Computed values

PBEsol + harmonic transition-state theory on rescaled r2SCAN geometries and vibrations predicts that migration of the Cl interstitial in tungsten disilicide in I4/mmm (fast-diffusion direction, parallel to the (001) plane) (remark: not checked against measurements; most of the impurity would be trapped at vacancies, so a measured diffusivity would be lower) has a log10 of the diffusion coefficient in m²/s at 100 °C of -29.9, a log10 of the diffusion coefficient in m²/s at 400 °C of -19.4, a log10 of the diffusion coefficient in m²/s at 800 °C of -14.5, a diffusion Ea (local Arrhenius slope, 400 °C) of 1.74 eV and a common logarithm of the diffusion frequency factor D₀ in m²/s at 400 °C of -6.4.

r2SCAN+rVV10 predicts that one N2 molecule in vitreous As2Se3 (static, min.-energy site, 1 cell, d(center–nearest atom) = 3.27 Å in pristine glass, min. contact d(N···Se) = 3.38 Å) (remark: a learned potential made the glass) has a net charge of the molecule from Bader analysis of -0.05 e, a molecular bond length of 1.113 angstrom, a maximum atomic displacement of the glass of 0.34 angstrom and a deformation energy of the glass of 0.05 eV.